Simulation summary

* monoclinic AuAg2Pd6Mg3 [#12]: LDA (remark: doubtful: it includes the strain energy of another functional's geometry) heat of formation -0.47 eV atom⁻¹
* Y2Pd2CdHgGe4 [C222]: r2SCAN heat of formation -0.53 eV atom⁻¹